Calculated properties

ZrTa4 (space group Fmmm, #69) | EAM (force field) | lowest ω_opt(Γ) (< 0 if imaginary) 42.19 cm⁻¹